First-principles data

At the PBE level, a neutral Al vacancy (site 3 of 8) in InGaAl8As10 in P1 (40-atom cell) shows a mean outward relaxation of the nearest neighbours around the defect of -0.129 Å and a maximum change in position of a host atom of 0.224 Å. According to PBE, a $\mathrm{V_{N}}^{0}$ center (site 8 of 8) in GeSi$_2$N$_4$ in Pm (28-atom cell) has a mean outward relaxation of the nearest neighbours around the defect of -0.082 Å and a maximum change in position of a host atom of 0.146 Å. According to r2SCAN, a neutral Ge vacancy (site 2 of 7) in Ge7Si in R3m (32-atom cell) has a mean outward relaxation of the nearest neighbours around the defect of -0.163 Å and a maximum change in position of a host atom of 0.381 Å. According to PBE, a neutral V vacancy (site 1 of 2) in VN in P63/mmc (32-atom cell) has a mean outward relaxation of the nearest neighbours around the defect of 0.087 Å and a maximum change in position of a host atom of 0.165 Å. At the PBEsol level, a neutral Si-on-Mg antisite in MgZnSi2O6 in R3 (40-atom cell) shows a mean outward relaxation of the nearest neighbours around the defect of 0.078 Å and a maximum change in position of a host atom of 0.213 Å. According to PBEsol, a neutral Si vacancy (site 2 of 5) in SnSi5C4Ge2 in P1 (24-atom cell) has a mean outward relaxation of the nearest neighbours around the defect of -0.460 Å and a maximum change in position of a host atom of 1.877 Å. According to LDA, a $\mathrm{V_{Co}}^{0}$ center in PdCoTe$_4$ in P2/m (24-atom cell) has a mean outward relaxation of the nearest neighbours around the defect of 0.151 Å and a maximum change in position of a host atom of 0.296 Å. At the r2SCAN level, a neutral Cu vacancy in Cu2O in Pn-3m (24-atom cell) shows a mean outward relaxation of the nearest neighbours around the defect of -0.105 Å and a maximum change in position of a host atom of 0.105 Å. At the r2SCAN level, a neutral Al-on-As antisite in wurtzite AlAs in P63mc (36-atom cell) shows a mean outward relaxation of the nearest neighbours around the defect of 0.102 Å and a maximum change in position of a host atom of 0.118 Å. At the PBEsol level, a $\mathrm{V_{As}}^{0}$ center (site 3 of 4) in Ge$_3$As$_4$ in P31c (28-atom cell) shows a mean outward relaxation of the nearest neighbours around the defect of -0.222 Å and a maximum change in position of a host atom of 0.599 Å. According to PBE, a neutral N vacancy (site 3 of 3) in Ti3HfCN3 in R3m (32-atom cell) has a mean outward relaxation of the nearest neighbours around the defect of 0.086 Å and a maximum change in position of a host atom of 0.088 Å. According to LDA, a $\mathrm{V_{Li}}^{0}$ center (site 1 of 2) in NiFeLi$_2$O$_4$ in I$\bar{4}$m2 (32-atom cell) has a mean outward relaxation of the nearest neighbours around the defect of 0.048 Å and a maximum change in position of a host atom of 0.100 Å. At the PBEsol level, a $\mathrm{Ti_{Sr}}^{0}$ center in MnTiSr$_2$O$_6$ in Fm$\bar{3}$m (40-atom cell) (remark: not the ground state) shows a mean outward relaxation of the nearest neighbours around the defect of -0.051 Å and a maximum change in position of a host atom of 0.430 Å. According to PBE, a $\mathrm{V_{Cu}}^{0}$ center in fcc copper (27-atom cell) has a mean outward relaxation of the nearest neighbours around the defect of -0.024 Å and a maximum change in position of a host atom of 0.024 Å. According to r2SCAN, a $\mathrm{V_{Pt}}^{0}$ center in PtMg$_2$Li in Fm$\bar{3}$m (32-atom cell) has a mean outward relaxation of the nearest neighbours around the defect of 0.048 Å and a maximum change in position of a host atom of 0.102 Å. According to PBE, a $\mathrm{V_{Ti}}^{0}$ center (site 2 of 2) in Ti$_4$Si$_3$Ge in Fmmm (32-atom cell) has a mean outward relaxation of the nearest neighbours around the defect of -0.028 Å and a maximum change in position of a host atom of 0.128 Å. According to PBEsol, a $\mathrm{v_{Ti}}^{0}$ center in In$_3$Cu$_3$VTi in P4mm (32-atom cell) (remark: doubtful) has a mean outward relaxation of the nearest neighbours around the defect of -0.068 Å and a maximum change in position of a host atom of 0.282 Å. According to PBEsol, a $\mathrm{V_{Pt}}^{0}$ center (next to 8 Pt and 4 Rh) in Rh$_3$Pt$_5$ in I4/mmm (32-atom cell) has a mean outward relaxation of the nearest neighbours around the defect of -0.059 Å and a maximum change in position of a host atom of 0.075 Å. According to r2SCAN, a $\mathrm{V_{Ag}}^{0}$ center in Al$_5$AgTa$_2$ in P4/mmm (32-atom cell) has a mean outward relaxation of the nearest neighbours around the defect of -0.055 Å and a maximum change in position of a host atom of 0.133 Å. At the PBEsol level, a $\mathrm{Al_{Sb}}^{0}$ center in Al$_4$PAs$_2$Sb in R3m (32-atom cell) shows a mean outward relaxation of the nearest neighbours around the defect of -0.058 Å and a maximum change in position of a host atom of 0.138 Å. According to PBEsol, a neutral Zr-on-Ti antisite in ZrTiSi4 in P2/c (36-atom cell) has a mean outward relaxation of the nearest neighbours around the defect of 0.052 Å and a maximum change in position of a host atom of 0.076 Å. According to PBE, a neutral Cs vacancy in CsRb in P4/mmm (32-atom cell) has a mean outward relaxation of the nearest neighbours around the defect of -0.105 Å and a maximum change in position of a host atom of 0.289 Å. At the PBE level, a $\mathrm{V_{Ge}}^{0}$ center (site 10 of 10) in Ge$_5$Si$_3$ in P1 (32-atom cell) shows a mean outward relaxation of the nearest neighbours around the defect of -0.150 Å and a maximum change in position of a host atom of 0.466 Å. According to PBEsol, a neutral Al-on-N antisite in Sc3AlN in Pm-3m (40-atom cell) has a mean outward relaxation of the nearest neighbours around the defect of 0.177 Å and a maximum change in position of a host atom of 0.177 Å.